DFT results

[r2SCAN with HSE06's shift] a-Si55H37N8 (ρ = 2.044 g/cm³) (remark: a learned potential made the glass; this method failed a lab check: refractive index): refractive index at 633 nm = 3.187
[r2SCAN with HSE06's shift] a-Si0.72B0.11Al0.1La0.07O0.969N0.594 (remark: a learned potential made the glass): refractive index at 633 nm = 1.747
[r2SCAN with HSE06's shift] amorphous 58.7ZnO-25In2O3-16.2SnO2 (mol%) (remark: a learned potential made the glass): refractive index at 633 nm = 2.142
[r2SCAN with HSE06's shift] a-Si64H36 (ρ = 1.818 g/cm³) (remark: a learned potential made the glass; this method failed a lab check: refractive index): refractive index at 633 nm = 3.134
[r2SCAN with HSE06's shift] amorphous 65.1ZnO-14.3In2O3-20.6SnO2 (mol%) (remark: a learned potential made the glass): refractive index at 633 nm = 2.119
[r2SCAN with HSE06's shift] amorphous N39B38Si23 at 2.473 g/cm³ (remark: a learned potential made the glass; this method failed a lab check: refractive index): refractive index at 633 nm = 2.808
[r2SCAN with HSE06's shift] amorphous Zn38Hf24In23Si15 oxide (remark: a learned potential made the glass): refractive index at 633 nm = 1.958
[r2SCAN with HSE06's shift] amorphous 61.3In2O3-18.9Ga2O3-19.8ZnO (mol%) (remark: a learned potential made the glass): refractive index at 633 nm = 2.096